Simulation summary

With PBEsol ΔSCF on r²SCAN geometries, we obtain for the La$_{\mathrm{Hf}}$–V$_{\mathrm{O}}$ complex in hafnon (HfSiO$_4$) (charge -1, atom: Si with 3 O at 1.67 to 1.69 Å, 1.4 Å from the defect) (remark: such values missed their lab check; the frozen core may make Si's shifts 10 to 20% too large) a core-level Si 2p binding-energy shift (relative to the perfect crystal) of -1.45 eV. Calculations on a Si atom (bonded to 1 H at 1.51 Å, 1 O at 1.66 Å and 2 Si at 2.32 to 2.35 Å; bonded to the added H; 1.1 Å into the Si from the interface) at a regular Si-Si bond with added 2 H (charge +2; 0.6 Å into the Si from the interface) in a stack of Si$_4$O$_5$N$_2$ on (001) silicon with HSE06 ΔSCF (remark: atoms' shifts narrowly missed their lab check; one small model of the interface; the frozen core made Si's shifts 12% too large in test molecules) yield a core-level Si 2p binding-energy shift (relative to the mean line inside the Si without the defect) of 2.05 eV. With r²SCAN ΔSCF on HSE06 geometries, we obtain for a Si atom (bonded to 3 Si at 2.34 to 2.42 Å; 2.3 Å from the defect's centre; 3.1 Å into the Si0.75Ge0.25 from the Si0.75Ge0.25/SiO2 interface at the channel's upper face) at a Si vacancy (charge -1; spin moment 1 μB; 1.7 Å into the Si0.75Ge0.25 from the Si0.75Ge0.25/SiO2 interface at the channel's upper face) in a stack of HfO$_2$/SiO$_2$/Si$_{0.75}$Ge$_{0.25}$(001) (channel strained to Si) (remark: atoms' shifts narrowly missed their lab check; one small model of the interface; the alloy is an ordered stand-in; the mean of any spin-split line; atoms move off their sites; includes a move of the unpaired electrons, which photoemission may not show; the frozen core made Si's shifts 12% too large in test molecules) a core-level Si 2p binding-energy shift (relative to the mean line inside the Si0.75Ge0.25 without the defect) of -0.75 eV. Calculations on a Si atom (bonded to 3 O at 1.63 to 1.64 Å and 1 Si at 2.33 Å; 1.3 Å from the defect's centre; 5.2 Å into the amorphous SiO2 from the interface) at an O vacancy (charge 0; 5.8 Å into the amorphous SiO2 from the interface) in a stack of orthorhombic Hf0.5Zr0.5O2(100) on amorphous SiO2 with PBEsol ΔSCF on HSE06 geometries (remark: atoms' shifts narrowly missed their lab check; one small model of the interface; the alloy is an ordered stand-in; the frozen core made Si's shifts 12% too large in test molecules) yield a core-level Si 2p binding-energy shift (relative to the mean line inside the amorphous SiO2 without the defect) of -0.74 eV, an initial-state part of the Si 2p shift (relative to the mean line inside the amorphous SiO2 without the defect) of -0.33 eV and a final-state (screening) part of the Si 2p shift (relative to the mean line inside the amorphous SiO2 without the defect) of -0.41 eV. Calculations on a Si atom (bonded to 3 Si at 2.37 to 2.38 Å; 0.0 Å from the defect's centre; 1.2 Å into the Si from the interface) at a Si dangling bond (backed by three Si, a centre of the Pb family) (charge -1; 1.2 Å into the Si from the interface) in a stack of SiO2 on Si(111) (model 2) with HSE06 ΔSCF (remark: atoms' shifts narrowly missed their lab check; one small model of the interface; the frozen core made Si's shifts 12% too large in test molecules) yield a core-level Si 2p binding-energy shift (relative to the mean line inside the Si without the defect) of -1.41 eV. Calculations on a Si atom (bonded to 3 Si at 2.34 to 2.44 Å; 2.1 Å from the defect's centre; 4.9 Å into the Si0.75Ge0.25 from the interface) at a Ge vacancy (charge -2; 6.3 Å into the Si0.75Ge0.25 from the interface) in a stack of SiO$_2$/Si$_{0.75}$Ge$_{0.25}$(001) system with the in-plane lattice parameter fixed to that of Si with PBEsol ΔSCF on HSE06 geometries (remark: atoms' shifts narrowly missed their lab check; one small model of the interface; the alloy is an ordered stand-in; the frozen core made Si's shifts 12% too large in test molecules; not converged with the cell's size) yield a core-level Si 2p binding-energy shift (relative to the mean line inside the Si0.75Ge0.25 without the defect) of -0.94 eV and an initial-state part of the Si 2p shift (relative to the mean line inside the Si0.75Ge0.25 without the defect) of -0.72 eV. With r²SCAN ΔSCF on HSE06 geometries, we obtain for a Si atom (bonded to 3 N at 1.73 to 1.77 Å and 1 Si at 2.38 Å; 1.4 Å from the defect's centre; 5.7 Å into the amorphous Si3N4 from the interface at the N face (000-1) of GaN) at an N vacancy (charge +1; 5.3 Å into the amorphous Si3N4 from the interface at the N face (000-1) of GaN) in a stack of Si3N4 on the polar faces of GaN (remark: atoms' shifts narrowly missed their lab check; one small model of the interface; includes a wider rearrangement of the stack; atoms move off their sites; a bond of the stack has broken; the frozen core made Si's shifts 12% too large in test molecules) a core-level Si 2p binding-energy shift (relative to the same atom without the defect) of -0.39 eV. Calculations on the Si$_{\mathrm{Ga}}$–Zn$_{\mathrm{Ga}}$ complex in beta-Ga$_2$O$_3$ in C2/m (charge 0, on the Ga site with 4 O at 1.84 to 1.87 Å, atom: Si with 4 O at 1.62 to 1.67 Å, part of the defect) with PBEsol ΔSCF on r²SCAN geometries (remark: such values missed their lab check; the frozen core may make Si's shifts 10 to 20% too large) yield a core-level Si 2p binding-energy shift (relative to Si on Ga's site at charge +1) of -0.50 eV. With HSE06 ΔSCF on r²SCAN geometries, we obtain for Ir$_{\mathrm{i}}$ in α-quartz SiO$_2$ in P3$_2$21 (charge +3, atom: Si with 4 O at 1.56 to 1.71 Å, 2.8 Å from the defect) (remark: such values missed their lab check; the frozen core may make Si's shifts 10 to 20% too large) a core-level Si 2p binding-energy shift (relative to the perfect crystal) of 3.43 eV. With PBEsol ΔSCF on HSE06 geometries, we obtain for a Si atom (bonded to 1 B at 2.04 Å and 3 Si at 2.35 to 2.37 Å; bonded to the added B; 1.8 Å into the Si from the interface) at a Si dangling bond (backed by two Si and one O) with B in place of the Si (charge 0; 1.1 Å into the Si from the interface) in a stack of HfO2 on Si(001) (remark: atoms' shifts narrowly missed their lab check; one small model of the interface; the frozen core made Si's shifts 12% too large in test molecules) a core-level Si 2p binding-energy shift (relative to the mean line inside the Si without the defect) of -0.42 eV, an initial-state part of the Si 2p shift (relative to the mean line inside the Si without the defect) of -0.53 eV and a final-state (screening) part of the Si 2p shift (relative to the mean line inside the Si without the defect) of 0.11 eV. With PBEsol ΔSCF on r²SCAN geometries, we obtain for the Si$_{\mathrm{La}}$–Sr$_{\mathrm{La}}$ complex in hexagonal La$_2$O$_3$ (charge -2, atom: Si with 3 O at 1.71 to 1.82 Å, part of the defect) (remark: such values missed their lab check; the frozen core may make Si's shifts 10 to 20% too large) a core-level Si 2p binding-energy shift (relative to Si on La's site at charge +1) of -1.52 eV. Calculations on a Si atom (bonded to 1 H at 1.48 Å, 2 O at 1.62 to 1.64 Å and 1 Si at 2.30 Å; bonded to the added H; at the interface) at interstitial H (charge -1; 1.0 Å into the amorphous SiO2 from the interface) in a stack of SiO$_2$/Si$_{0.5}$Ge$_{0.5}$(001) system with the in-plane lattice parameter fixed to that of Si with r²SCAN ΔSCF on HSE06 geometries (remark: atoms' shifts narrowly missed their lab check; one small model of the interface; the alloy is an ordered stand-in; includes a wider rearrangement of the stack; atoms move off their sites; the frozen core made Si's shifts 12% too large in test molecules) yield a core-level Si 2p binding-energy shift (relative to the mean line inside the Si0.5Ge0.5 without the defect) of 1.46 eV. With PBEsol ΔSCF on HSE06 geometries, we obtain for a Si atom (bonded to 2 O at 1.64 to 1.66 Å, 1 C at 1.97 Å and 1 Si at 2.52 Å; 1.3 Å from the defect's centre; 0.8 Å into the amorphous SiO2 from the interface) at an O vacancy with added H (charge -1; 0.8 Å into the amorphous SiO2 from the interface) in a stack of SiO$_2$/4H-SiC(11-20) (remark: atoms' shifts narrowly missed their lab check; one small model of the interface; its carriers may lie in a trap of the stack's own; the passivant doesn't stay bonded at the defect; the frozen core made Si's shifts 12% too large in test molecules; includes this model's interface dipole) a core-level Si 2p binding-energy shift (relative to the mean line inside the 4H-SiC without the defect) of 0.23 eV, an initial-state part of the Si 2p shift (relative to the mean line inside the 4H-SiC without the defect) of -0.10 eV and a final-state (screening) part of the Si 2p shift (relative to the mean line inside the 4H-SiC without the defect) of 0.33 eV. Calculations on the Si$_{\mathrm{Al}}$–Zn$_{\mathrm{Al}}$ complex in alpha-Al$_2$O$_3$ in R-3c (charge 0, atom: Si with 6 O at 1.82 Å, part of the defect) with HSE06 ΔSCF on r²SCAN geometries (remark: such values missed their lab check; the frozen core may make Si's shifts 10 to 20% too large) yield a core-level Si 2p binding-energy shift (relative to Si on Al's site at charge +1) of -0.62 eV. Calculations on a Si atom (bonded to 1 O at 1.65 Å, 2 N at 1.72 to 1.73 Å and 1 Si at 2.30 Å; 1.4 Å from the defect's centre; 1.2 Å into the amorphous Si3N4 from the interface) at an O vacancy (charge 0; 0.2 Å into the amorphous SiO2 from the interface) in a stack of SiO$_2$-on-Si$_3$N$_4$ structure with HSE06 ΔSCF (remark: atoms' shifts narrowly missed their lab check; one small model of the interface; the frozen core made Si's shifts 12% too large in test molecules) yield a core-level Si 2p binding-energy shift (relative to the mean line inside the amorphous Si3N4 without the defect) of -0.36 eV. With r²SCAN ΔSCF on HSE06 geometries, we obtain for a Si atom (bonded to 1 O at 1.65 Å, 2 Ge at 2.39 to 2.42 Å and 1 Si at 2.48 Å; 1.3 Å from the defect's centre; 0.4 Å into the Si0.5Ge0.5 from the Si0.5Ge0.5/SiO2 interface at the channel's upper face) at an O vacancy (charge 0; 0.1 Å into the amorphous SiO2 from the Si0.5Ge0.5/SiO2 interface at the channel's upper face) in a stack of HfO$_2$/SiO$_2$/Si$_{0.5}$Ge$_{0.5}$(001) (channel strained to Si) (remark: atoms' shifts narrowly missed their lab check; one small model of the interface; the alloy is an ordered stand-in; the frozen core made Si's shifts 12% too large in test molecules) a core-level Si 2p binding-energy shift (relative to the same atom without the defect) of -0.67 eV.